1. orthorhombic HfPt₂Zn (Pmmn): r²SCAN 11 component of the elastic stiffness tensor in Voigt notation 315 GPa, 12 component of the elastic stiffness tensor in Voigt notation 98.2 GPa, 13 component of the elastic stiffness tensor in Voigt notation 176 GPa, 22 component of the elastic stiffness tensor in Voigt notation 373 GPa, 23 component of the elastic stiffness tensor in Voigt notation 126 GPa, 33 component of the elastic stiffness tensor in Voigt notation 307 GPa
2. tetragonal Ga₂Se₅ (I4/m): r2SCAN+rVV10 16 component of the elastic stiffness tensor in Voigt notation -3.3 GPa
3. monoclinic C₆H₇NO₃ (P2₁/m): r2SCAN+rVV10 46 component of the elastic stiffness tensor in Voigt notation 1.5 GPa
4. monoclinic MgPdZn₆ (C2/m): r²SCAN (remark: elastically unstable) 44 component of the elastic stiffness tensor in Voigt notation 0.9 GPa, 55 component of the elastic stiffness tensor in Voigt notation 23.5 GPa, 66 component of the elastic stiffness tensor in Voigt notation 51.8 GPa, 15 component of the elastic stiffness tensor in Voigt notation 25.1 GPa, 25 component of the elastic stiffness tensor in Voigt notation 1.5 GPa, 35 component of the elastic stiffness tensor in Voigt notation -5.1 GPa
5. orthorhombic Y₅MgRh₆ (Immm): r²SCAN 11 component of the elastic stiffness tensor in Voigt notation 171 GPa, 12 component of the elastic stiffness tensor in Voigt notation 86.1 GPa, 13 component of the elastic stiffness tensor in Voigt notation 90.1 GPa, 22 component of the elastic stiffness tensor in Voigt notation 176 GPa, 23 component of the elastic stiffness tensor in Voigt notation 87.9 GPa, 33 component of the elastic stiffness tensor in Voigt notation 172 GPa
6. monoclinic Y₃AuGe₃ (C2/m): r²SCAN 46 component of the elastic stiffness tensor in Voigt notation 2.6 GPa
7. Pa2C2S (C2/c): r²SCAN 44 component of the elastic stiffness tensor in Voigt notation 63.4 GPa, 55 component of the elastic stiffness tensor in Voigt notation 81.8 GPa, 66 component of the elastic stiffness tensor in Voigt notation 99.9 GPa, 15 component of the elastic stiffness tensor in Voigt notation -6.1 GPa, 25 component of the elastic stiffness tensor in Voigt notation -24.9 GPa, 35 component of the elastic stiffness tensor in Voigt notation 37.7 GPa
8. Ti3PdN (I4/mcm): r²SCAN 11 component of the elastic stiffness tensor in Voigt notation 302 GPa, 12 component of the elastic stiffness tensor in Voigt notation 131 GPa, 13 component of the elastic stiffness tensor in Voigt notation 136 GPa, 33 component of the elastic stiffness tensor in Voigt notation 354 GPa, 44 component of the elastic stiffness tensor in Voigt notation 83.9 GPa, 66 component of the elastic stiffness tensor in Voigt notation 129 GPa
9. Cr3Si-type V₃As: r²SCAN 11 component of the elastic stiffness tensor in Voigt notation 403 GPa, 12 component of the elastic stiffness tensor in Voigt notation 111 GPa, 44 component of the elastic stiffness tensor in Voigt notation 102 GPa
10. orthorhombic CaLaIr₂Al (Imm2): r²SCAN 11 component of the elastic stiffness tensor in Voigt notation 180 GPa, 12 component of the elastic stiffness tensor in Voigt notation 87.9 GPa, 13 component of the elastic stiffness tensor in Voigt notation 70.8 GPa, 22 component of the elastic stiffness tensor in Voigt notation 190 GPa, 23 component of the elastic stiffness tensor in Voigt notation 52.0 GPa, 33 component of the elastic stiffness tensor in Voigt notation 139 GPa
11. tetragonal MnGa (I4₁/amd): r²SCAN 11 component of the elastic stiffness tensor in Voigt notation 159 GPa, 12 component of the elastic stiffness tensor in Voigt notation 126 GPa, 13 component of the elastic stiffness tensor in Voigt notation 54.0 GPa, 33 component of the elastic stiffness tensor in Voigt notation 203 GPa, 44 component of the elastic stiffness tensor in Voigt notation 77.2 GPa, 66 component of the elastic stiffness tensor in Voigt notation 121 GPa
12. monoclinic C₁₀H₄N₂S₄ (P2₁/c): r2SCAN+rVV10 46 component of the elastic stiffness tensor in Voigt notation 2.6 GPa
13. triclinic CuC₆O₆S₂F₄·6H₂O (P1̄): r2SCAN+rVV10 44 component of the elastic stiffness tensor in Voigt notation 6.9 GPa, 55 component of the elastic stiffness tensor in Voigt notation 14.8 GPa, 66 component of the elastic stiffness tensor in Voigt notation 9.3 GPa, 14 component of the elastic stiffness tensor in Voigt notation -6.9 GPa, 15 component of the elastic stiffness tensor in Voigt notation 7.3 GPa, 16 component of the elastic stiffness tensor in Voigt notation -0.9 GPa
14. orthorhombic hafnium (Cmcm): r²SCAN 11 component of the elastic stiffness tensor in Voigt notation 240 GPa, 12 component of the elastic stiffness tensor in Voigt notation 44.3 GPa, 13 component of the elastic stiffness tensor in Voigt notation 55.5 GPa, 22 component of the elastic stiffness tensor in Voigt notation 185 GPa, 23 component of the elastic stiffness tensor in Voigt notation 93.3 GPa, 33 component of the elastic stiffness tensor in Voigt notation 165 GPa
15. tetragonal NiPdCu₆ (P4/mmm): r²SCAN 11 component of the elastic stiffness tensor in Voigt notation 212 GPa, 12 component of the elastic stiffness tensor in Voigt notation 155 GPa, 13 component of the elastic stiffness tensor in Voigt notation 155 GPa, 33 component of the elastic stiffness tensor in Voigt notation 208 GPa, 44 component of the elastic stiffness tensor in Voigt notation 83.4 GPa, 66 component of the elastic stiffness tensor in Voigt notation 87.0 GPa
16. orthorhombic KNa₂FeO₃ (Pnma): r2SCAN+U 11 component of the elastic stiffness tensor in Voigt notation 109 GPa, 12 component of the elastic stiffness tensor in Voigt notation 43.0 GPa, 13 component of the elastic stiffness tensor in Voigt notation 35.5 GPa, 22 component of the elastic stiffness tensor in Voigt notation 111 GPa, 23 component of the elastic stiffness tensor in Voigt notation 40.5 GPa, 33 component of the elastic stiffness tensor in Voigt notation 91.4 GPa
17. cubic La₆MgTe₈ (Fm3̄m): r2SCAN+rVV10 11 component of the elastic stiffness tensor in Voigt notation 129 GPa, 12 component of the elastic stiffness tensor in Voigt notation 13.9 GPa, 44 component of the elastic stiffness tensor in Voigt notation 13.4 GPa
18. monoclinic Ca₂MnTaO₆ (P2₁/m): r2SCAN+U 11 component of the elastic stiffness tensor in Voigt notation 255 GPa, 12 component of the elastic stiffness tensor in Voigt notation 101 GPa, 13 component of the elastic stiffness tensor in Voigt notation 112 GPa, 22 component of the elastic stiffness tensor in Voigt notation 316 GPa, 23 component of the elastic stiffness tensor in Voigt notation 99.2 GPa, 33 component of the elastic stiffness tensor in Voigt notation 267 GPa
19. tetragonal SmMn₂Ge₂ (I4/mmm): r²SCAN 11 component of the elastic stiffness tensor in Voigt notation 158 GPa, 12 component of the elastic stiffness tensor in Voigt notation 45.7 GPa, 13 component of the elastic stiffness tensor in Voigt notation 50.0 GPa, 33 component of the elastic stiffness tensor in Voigt notation 151 GPa, 44 component of the elastic stiffness tensor in Voigt notation 56.1 GPa, 66 component of the elastic stiffness tensor in Voigt notation 53.9 GPa
20. triclinic C₁₅H₁₅Br₂Cu₂N₃O₃ (P1̄): r2SCAN+rVV10 11 component of the elastic stiffness tensor in Voigt notation 22.3 GPa, 12 component of the elastic stiffness tensor in Voigt notation 7.6 GPa, 13 component of the elastic stiffness tensor in Voigt notation 6.8 GPa, 22 component of the elastic stiffness tensor in Voigt notation 42.3 GPa, 23 component of the elastic stiffness tensor in Voigt notation 13.0 GPa, 33 component of the elastic stiffness tensor in Voigt notation 36.1 GPa
21. monoclinic GeIrS (P2₁/c): r²SCAN 46 component of the elastic stiffness tensor in Voigt notation -25.4 GPa
22. Zr2AgAu2 (P4/mbm): r²SCAN 11 component of the elastic stiffness tensor in Voigt notation 188 GPa, 12 component of the elastic stiffness tensor in Voigt notation 112 GPa, 13 component of the elastic stiffness tensor in Voigt notation 112 GPa, 33 component of the elastic stiffness tensor in Voigt notation 183 GPa, 44 component of the elastic stiffness tensor in Voigt notation 57.6 GPa, 66 component of the elastic stiffness tensor in Voigt notation 67.3 GPa
23. NbFeSi (Pnma): r²SCAN 44 component of the elastic stiffness tensor in Voigt notation 128 GPa, 55 component of the elastic stiffness tensor in Voigt notation 99.5 GPa, 66 component of the elastic stiffness tensor in Voigt notation 161 GPa
24. monoclinic NiIr₃ (C2/m): r²SCAN 46 component of the elastic stiffness tensor in Voigt notation 35.9 GPa